DFT results

Task: estimate the PBEsol on HSE06 geometries result for Cl on C's site next to a vacancy of Si in 4H-SiC in P63mc (4H polytype, charge +1, spin 1, on the hexagonal site of Si and the quasi-cubic site of C, about Cs symmetry).
Answer: net unpaired spin on all carbon atoms combined 1.80 electrons, net unpaired spin on all chlorine atoms combined 0.03 electrons and net unpaired spin on all silicon atoms combined 0.17 electrons